{"formula": "Zr6NiGa2", "sg": "P-62m", "xc": "DFT-PBEsol", "average DOS within approximately ±0.4 eV of the Fermi level [states/eV per atom]": 1.061, "maximum zone-centre vibrational frequency of the computational cell [cm^-1]": 221.1}
{"formula": "alpha-Ti₃C₂Si", "xc": "vdW-DF2", "average DOS within approximately ±0.4 eV of the Fermi level [states/eV per atom]": 0.358}
{"formula": "SrNiRuSiGe", "sg": "C2221", "xc": "rSCAN", "average DOS within approximately ±0.4 eV of the Fermi level [states/eV per atom]": 0.399}
{"formula": "Co1 Ta1 Ti1", "sg": "#46", "xc": "vdW-DF3-opt2", "average DOS within approximately ±0.4 eV of the Fermi level [states/eV per atom]": 1.192, "ΔE_mix vs. I4/mcm Ta₂Co and I4/mcm Ti₂Co [meV/atom]": 12.22}
{"formula": "Hf1 In3 Nb2 Ti6", "sg": "#65", "xc": "hybrid DFT (HSE06)", "average DOS within approximately ±0.4 eV of the Fermi level [states/eV per atom]": 0.746}
{"formula": "Al4 Rh1 Zn1", "sg": "#141", "xc": "HISS", "average DOS within approximately ±0.4 eV of the Fermi level [states/eV per atom]": 0.308}
{"formula": "Cu2 Hf1 Sc3", "sg": "#123", "xc": "hybrid DFT (HSE06)", "average DOS within approximately ±0.4 eV of the Fermi level [states/eV per atom]": 0.725}
{"formula": "Al1 Mo1 Nb1 Ti1", "sg": "#99", "xc": "hybrid DFT (HSE06)", "average DOS within approximately ±0.4 eV of the Fermi level [states/eV per atom]": 0.374}
{"formula": "Fe2 Pb1 Rh4 Sn1", "sg": "#65", "xc": "DFT (r2SCAN)", "average DOS within approximately ±0.4 eV of the Fermi level [states/eV per atom]": 0.468, "spin polarization near the Fermi level [%]": -40.88, "maximum zone-centre vibrational frequency of the computational cell [cm^-1]": 224.9, "highest spin magnetic moment among all atomic sites [Bohr magnetons]": 3.401, "ΔE_mix vs. I4/mmm FeRh₂Sn and I4/mmm FeRh₂Pb [meV/atom]": 2.331}
{"formula": "Ba2 Mg1 O1 Sr1", "sg": "#123", "xc": "DFT (r2SCAN)", "average DOS within approximately ±0.4 eV of the Fermi level [states/eV per atom]": 0.748, "maximum zone-centre vibrational frequency of the computational cell [cm^-1]": 211.2}
{"formula": "Al1 Ba3 In3 Pt3 Zn2", "sg": "#8", "xc": "hybrid DFT (HSE06)", "average DOS within approximately ±0.4 eV of the Fermi level [states/eV per atom]": 0.430}
{"formula": "B8 Ta3 Zn1", "sg": "#191", "xc": "r2SCAN-L", "average DOS within approximately ±0.4 eV of the Fermi level [states/eV per atom]": 0.243}
{"formula": "In1 Pd1 Pt1 Zr1", "sg": "#44", "xc": "hybrid DFT (HSE06)", "average DOS within approximately ±0.4 eV of the Fermi level [states/eV per atom]": 0.464}
{"formula": "Ca2Fe3CoSi4", "sg": "C222", "xc": "PBEsol+SOC", "average DOS within approximately ±0.4 eV of the Fermi level [states/eV per atom]": 0.834, "highest spin magnetic moment among all atomic sites [Bohr magnetons]": 1.448, "maximum on-site orbital magnetic moment (absolute value) [Bohr magnetons]": 0.044}
{"formula": "Ir3 Ru1 Sr8", "sg": "#221", "case": "+1% uniaxial strain along [111]", "xc": "hybrid DFT (HSE06)", "average DOS within approximately ±0.4 eV of the Fermi level [states/eV per atom]": 0.602, "energy relative to the unstrained structure [meV/atom]": 0.121, "stress along the uniaxial loading direction (positive for tension) [GPa]": 0.148}
{"formula": "SrRu2Si2", "sg": "I4/mmm", "xc": "hybrid DFT (HSE06)", "average DOS within approximately ±0.4 eV of the Fermi level [states/eV per atom]": 0.211, "maximum zone-centre vibrational frequency of the computational cell [cm^-1]": 444.7}
{"formula": "Mg2Cu2SnSb", "sg": "P-4m2", "xc": "DFT-PBEsol", "average DOS within approximately ±0.4 eV of the Fermi level [states/eV per atom]": 0.256, "VRH shear modulus G [GPa]": 42.99, "Young's modulus (Voigt–Reuss–Hill average) [GPa]": 108.1, "maximum zone-centre vibrational frequency of the computational cell [cm^-1]": 245.1, "ΔE_mix vs. F4̄3m MgCuSn and F4̄3m MgCuSb [meV/atom]": -5.285, "VRH Poisson's ratio": 0.258}
{"formula": "AgIn2NiBiSb", "sg": "C2", "xc": "DFT (LDA)", "average DOS within approximately ±0.4 eV of the Fermi level [states/eV per atom]": 0.477}
{"formula": "C3 Ge1 Si3 Sn5", "sg": "#8", "case": "+2% biaxial strain in the (010) plane", "xc": "vdW-DF3-opt1", "average DOS within approximately ±0.4 eV of the Fermi level [states/eV per atom]": 0.135}
{"formula": "O3 Ti2 Zr4", "sg": "#12", "xc": "hybrid DFT (HSE06)", "average DOS within approximately ±0.4 eV of the Fermi level [states/eV per atom]": 0.247, "maximum zone-centre vibrational frequency of the computational cell [cm^-1]": 463.5, "ΔE_mix vs. P3̄m1 Ti₂O and P3̄m1 Zr₂O [meV/atom]": 64.53}
{"formula": "Nb2VCN2", "sg": "Amm2", "xc": "optPBE-vdW", "average DOS within approximately ±0.4 eV of the Fermi level [states/eV per atom]": 0.510}
{"formula": "ordered Zr₀.₅Ti₀.₅W₂Mo₃", "sg": "#12", "xc": "optPBE-vdW", "average DOS within approximately ±0.4 eV of the Fermi level [states/eV per atom]": 0.659}
{"formula": "ordered VS₀.₅Te₁.₅", "sg": "#164", "xc": "DFT (r2SCAN)", "average DOS within approximately ±0.4 eV of the Fermi level [states/eV per atom]": 0.319, "spin polarization near the Fermi level [%]": 37.01, "highest spin magnetic moment among all atomic sites [Bohr magnetons]": 1.192}
{"formula": "güggenite (MgCu₂O₃)", "xc": "vdW-DF-cx", "average DOS within approximately ±0.4 eV of the Fermi level [states/eV per atom]": 0.360}